Simulation summary

Crystal & Space group & System & Theory & Remark & Result \\
\hline
Ni2Ge & Pnma & r2SCAN structure, axes b < a < c & HSE & - & areal ballistic conductance for transport normal to the (111) plane 0.616 ×10¹⁵ S/m² \\
A15 Mo$_{3}$Ge & - & - & r2SCAN + spin-orbit coupling & not checked against measurements & areal ballistic conductance for transport normal to the (001) plane 0.814 ×10¹⁵ S/m²; areal ballistic conductance for transport normal to the (110) plane 0.771 ×10¹⁵ S/m²; areal ballistic conductance for transport normal to the (111) plane 0.770 ×10¹⁵ S/m²; ⟨G/A⟩ in the ballistic limit, averaged over all plane normals 0.785 ×10¹⁵ S/m² \\
SrIn & Fdd2 & r2SCAN-optimized geometry with lattice parameters c < a < b & r²SCAN & its Fermi surface is small, so slight doping could change this greatly & areal ballistic conductance for transport normal to the (001) plane 0.0343 ×10¹⁵ S/m²; areal ballistic conductance for transport normal to the (100) plane 0.0602 ×10¹⁵ S/m²; areal ballistic conductance for transport normal to the (010) plane 0.0404 ×10¹⁵ S/m²; areal ballistic conductance for transport normal to the (110) plane 0.0582 ×10¹⁵ S/m²; areal ballistic conductance for transport normal to the (101) plane 0.0484 ×10¹⁵ S/m²; areal ballistic conductance for transport normal to the (011) plane 0.0354 ×10¹⁵ S/m² \\
Nb$_{5}$Si$_{3}$B & P6$_{3}$/mcm & crystal structure from r2SCAN & GGA-PBEsol & - & areal ballistic conductance for transport normal to the (0001) plane 0.505 ×10¹⁵ S/m²; areal ballistic conductance for transport normal to the (10$\bar{1}$0) plane 0.442 ×10¹⁵ S/m²; areal ballistic conductance for transport normal to the (11$\bar{2}$0) plane 0.442 ×10¹⁵ S/m²; areal ballistic conductance for transport normal to the (10$\bar{1}$1) plane 0.478 ×10¹⁵ S/m² \\
TiCu$_{3}$ & Pmmn & structure optimized with r2SCAN, axes chosen so that b > c > a & LAK & - & areal ballistic conductance for transport normal to the (001) plane 0.461 ×10¹⁵ S/m²; areal ballistic conductance for transport normal to the (100) plane 0.527 ×10¹⁵ S/m²; areal ballistic conductance for transport normal to the (010) plane 0.809 ×10¹⁵ S/m²; areal ballistic conductance for transport normal to the (110) plane 0.630 ×10¹⁵ S/m²; areal ballistic conductance for transport normal to the (101) plane 0.520 ×10¹⁵ S/m²; areal ballistic conductance for transport normal to the (011) plane 0.641 ×10¹⁵ S/m² \\
LaIr$_{2}$B$_{2}$C & I4/mmm & crystal structure from r2SCAN & r²SCAN & - & areal ballistic conductance for transport normal to the (001) plane 0.473 ×10¹⁵ S/m²; areal ballistic conductance for transport normal to the (100) plane 0.646 ×10¹⁵ S/m²; areal ballistic conductance for transport normal to the (110) plane 0.633 ×10¹⁵ S/m²; areal ballistic conductance for transport normal to the (101) plane 0.624 ×10¹⁵ S/m²; areal ballistic conductance for transport normal to the (111) plane 0.625 ×10¹⁵ S/m² \\
ThSi2-type BaGe$_{2}$ & - & crystal structure from r2SCAN & r2SCAN + spin-orbit coupling & - & areal ballistic conductance for transport normal to the (001) plane 0.176 ×10¹⁵ S/m²; areal ballistic conductance for transport normal to the (100) plane 0.240 ×10¹⁵ S/m²; areal ballistic conductance for transport normal to the (110) plane 0.253 ×10¹⁵ S/m²; areal ballistic conductance for transport normal to the (101) plane 0.238 ×10¹⁵ S/m²; areal ballistic conductance for transport normal to the (111) plane 0.252 ×10¹⁵ S/m² \\
beta1-Mg$_{3}$In & - & crystal structure from r2SCAN & r2SCAN + spin-orbit coupling & - & areal ballistic conductance for transport normal to the (0001) plane 0.570 ×10¹⁵ S/m²; areal ballistic conductance for transport normal to the (10$\bar{1}$0) plane 0.565 ×10¹⁵ S/m²; areal ballistic conductance for transport normal to the (11$\bar{2}$0) plane 0.567 ×10¹⁵ S/m²; areal ballistic conductance for transport normal to the (10$\bar{1}$1) plane 0.568 ×10¹⁵ S/m² \\
Rb & Im$\bar{3}$m & crystal structure from r2SCAN & GGA-PBEsol & - & areal ballistic conductance for transport normal to the (001) plane 0.285 ×10¹⁵ S/m²; areal ballistic conductance for transport normal to the (110) plane 0.283 ×10¹⁵ S/m²; areal ballistic conductance for transport normal to the (111) plane 0.286 ×10¹⁵ S/m² \\
ScCu$_{4}$In & F$\bar{4}$3m & crystal structure from r2SCAN & LAK & - & areal ballistic conductance for transport normal to the (001) plane 0.0645 ×10¹⁵ S/m²; areal ballistic conductance for transport normal to the (110) plane 0.0676 ×10¹⁵ S/m²; areal ballistic conductance for transport normal to the (111) plane 0.0678 ×10¹⁵ S/m² \\
HfNiSi & Pnma & DFT-r2SCAN optimised structure, b$_{0}$ < a$_{0}$ < c$_{0}$ & r2SCAN + spin-orbit coupling & - & areal ballistic conductance for transport normal to the (001) plane 0.0600 ×10¹⁵ S/m²; areal ballistic conductance for transport normal to the (100) plane 0.0532 ×10¹⁵ S/m²; areal ballistic conductance for transport normal to the (010) plane 0.0712 ×10¹⁵ S/m²; areal ballistic conductance for transport normal to the (110) plane 0.0692 ×10¹⁵ S/m²; areal ballistic conductance for transport normal to the (101) plane 0.0603 ×10¹⁵ S/m²; areal ballistic conductance for transport normal to the (011) plane 0.0695 ×10¹⁵ S/m² \\
Rh & Fm-3m & r2SCAN structure & r²SCAN & - & areal ballistic conductance for transport normal to the (001) plane 2.38 ×10¹⁵ S/m²; areal ballistic conductance for transport normal to the (110) plane 2.32 ×10¹⁵ S/m²; areal ballistic conductance for transport normal to the (111) plane 2.21 ×10¹⁵ S/m² \\
YVB$_{4}$ & Pbam & r2SCAN-optimized geometry with lattice parameters c < a < b & HSE & - & areal ballistic conductance for transport normal to the (111) plane 0.179 ×10¹⁵ S/m² \\
K$_{2}$Mg$_{5}$Sn$_{3}$ & I4/mmm & crystal structure from r2SCAN & r2SCAN + spin-orbit coupling & - & areal ballistic conductance for transport normal to the (001) plane 0.0167 ×10¹⁵ S/m²; areal ballistic conductance for transport normal to the (100) plane 0.0825 ×10¹⁵ S/m²; areal ballistic conductance for transport normal to the (110) plane 0.0855 ×10¹⁵ S/m²; areal ballistic conductance for transport normal to the (101) plane 0.0809 ×10¹⁵ S/m²; areal ballistic conductance for transport normal to the (111) plane 0.0846 ×10¹⁵ S/m² \\
YBi2Cu2O4Se2 & I4/mmm & r2SCAN structure & r²SCAN & - & areal ballistic conductance for transport normal to the (001) plane 0.0248 ×10¹⁵ S/m²; areal ballistic conductance for transport normal to the (100) plane 0.203 ×10¹⁵ S/m²; areal ballistic conductance for transport normal to the (110) plane 0.191 ×10¹⁵ S/m²; areal ballistic conductance for transport normal to the (101) plane 0.201 ×10¹⁵ S/m²; areal ballistic conductance for transport normal to the (111) plane 0.190 ×10¹⁵ S/m² \\
LaNiBN & P4/nmm & crystal structure from r2SCAN & LAK & - & areal ballistic conductance for transport normal to the (001) plane 0.457 ×10¹⁵ S/m²; areal ballistic conductance for transport normal to the (100) plane 0.664 ×10¹⁵ S/m²; areal ballistic conductance for transport normal to the (110) plane 0.675 ×10¹⁵ S/m²; areal ballistic conductance for transport normal to the (101) plane 0.632 ×10¹⁵ S/m²; areal ballistic conductance for transport normal to the (111) plane 0.650 ×10¹⁵ S/m² \\